Simulation summary

a fit to the RPA's screening (on r2SCAN's bands) run on tetragonal titanium nitride bromide (TiNBr) (P4/nmm) finished: range-separation parameter μ = 1.21 Å⁻¹
a fit to the RPA's screening (on r2SCAN's bands) run on chalcopyrite CdSiAs2 (I-42d) finished: range-separation parameter μ = 1.20 Å⁻¹
a fit to the RPA's screening (on r2SCAN's bands) run on hexagonal Ga2Sc2Sr3BaO10 (P-62c) finished: range-separation parameter μ = 1.34 Å⁻¹
a fit to the RPA's screening (on r2SCAN's bands) run on monoclinic cesium tungstate (Cs2WO4) (C2/m) finished: range-separation parameter μ = 1.29 Å⁻¹
a fit to the RPA's screening (on r2SCAN's bands) run on trigonal AlInTe2IBr (P3m1) finished: range-separation parameter μ = 1.12 Å⁻¹
a fit to the RPA's screening (on r2SCAN's bands) run on cubic Be3MgSe4 (P-43m) finished: range-separation parameter μ = 1.23 Å⁻¹
a fit to the RPA's screening (on r2SCAN's bands) run on beta-cadmium orthotellurate finished: range-separation parameter μ = 1.40 Å⁻¹
a fit to the RPA's screening (on r2SCAN's bands) run on orthorhombic Hf2GaSbO8 (Immm) finished: range-separation parameter μ = 1.46 Å⁻¹
a fit to the RPA's screening (on r2SCAN's bands) run on TiSn3O8 (Immm) finished: range-separation parameter μ = 1.43 Å⁻¹
a fit to the RPA's screening (on r2SCAN's bands) run on tetragonal BiSbO3 (P41) finished: range-separation parameter μ = 1.30 Å⁻¹
a fit to the RPA's screening (on r2SCAN's bands) run on monoclinic Al3AgTl2Si3O12 (Cc) finished: range-separation parameter μ = 1.23 Å⁻¹
a fit to the RPA's screening (on r2SCAN's bands) run on A-site-ordered quadruple perovskite Ti4Hg3PbO12 (Im-3) finished: range-separation parameter μ = 1.44 Å⁻¹
a fit to the RPA's screening (on r2SCAN's bands) run on BaSrY2Al2Ti2O12 (Cm) finished: range-separation parameter μ = 1.46 Å⁻¹
a fit to the RPA's screening (on r2SCAN's bands) run on AlRhO3 (R-3) finished: range-separation parameter μ = 1.48 Å⁻¹
a fit to the RPA's screening (on r2SCAN's bands) run on tetragonal Al2AgLiTe4 (I-4) finished: range-separation parameter μ = 1.14 Å⁻¹
a fit to the RPA's screening (on r2SCAN's bands) run on cubic potassium tantalate finished: range-separation parameter μ = 1.40 Å⁻¹
a fit to the RPA's screening (on r2SCAN's bands) run on rhombohedral RhScO3 (R3c) finished: range-separation parameter μ = 1.45 Å⁻¹
a fit to the RPA's screening (on r2SCAN's bands) run on SrTa2Si4O14 (Pc) finished: range-separation parameter μ = 1.30 Å⁻¹
a fit to the RPA's screening (on r2SCAN's bands) run on w-boron nitride (P63mc) finished: range-separation parameter μ = 1.64 Å⁻¹
a fit to the RPA's screening (on r2SCAN's bands) run on orthorhombic gallium vanadate (GaVO4) (Cmcm) finished: range-separation parameter μ = 1.42 Å⁻¹
a fit to the RPA's screening (on r2SCAN's bands) run on chalcopyrite CdSiSb2 finished: range-separation parameter μ = 1.14 Å⁻¹
a fit to the RPA's screening (on r2SCAN's bands) run on rhombohedral NbTaK2O6 (R3m) finished: range-separation parameter μ = 1.41 Å⁻¹
a fit to the RPA's screening (on r2SCAN's bands) run on Zn4Sn3O10 (C2/m) finished: range-separation parameter μ = 1.39 Å⁻¹
a fit to the RPA's screening (on r2SCAN's bands) run on rhombohedral MoZrPbO6 (R3m) finished: range-separation parameter μ = 1.33 Å⁻¹